First-principles data

A Co dopant on a Ti site (Co$_{Ti}$) in tetragonal SrTiO$_3$ (charge -2, spin 3/2, about Ci symmetry) was studied in HSE06 (remark: some of the distortion may be the host's own), where its summed spin population Σρ(Co) equals 2.72 electrons, its summed spin population Σρ(O) equals 0.23 electrons, its summed spin population Σρ(Sr) equals -0.01 electrons and its summed spin population Σρ(Ti) equals 0.06 electrons.
Within PBEsol on HSE06 geometries, Co in an interstitial position (Co$_{i}$) in zinc-blende Si$_{0.5}$Ge$_{0.5}$ (an ordered alloy, charge +1, spin 1, about Td symmetry) is found to have a summed spin population Σρ(Co) of 1.40 electrons, a summed spin population Σρ(Ge) of 0.18 electrons and a summed spin population Σρ(Si) of 0.42 electrons.
Within HSE06, a Co dopant on a Ti site (Co$_{Ti}$) in rutile TiO$_2$ (space group P4$_2$/mnm) (charge -1, spin 2, about D2h symmetry) (remark: the ground state is unsure) is found to have a summed spin population Σρ(Co) of 3.22 electrons, a summed spin population Σρ(O) of 0.73 electrons and a summed spin population Σρ(Ti) of 0.05 electrons.
A Co dopant on a Hf site (Co$_{Hf}$) in ordered Hf$_{0.5}$Zr$_{0.5}$O$_2$ (space group Pc) (polar orthorhombic phase, Hf and Zr in alternate (001) planes, charge -1, spin 2, about C1 symmetry) was studied in HSE06, where its summed spin population Σρ(Co) equals 3.20 electrons, its summed spin population Σρ(Hf) equals 0.01 electrons, its summed spin population Σρ(O) equals 0.78 electrons and its summed spin population Σρ(Zr) equals 0.01 electrons.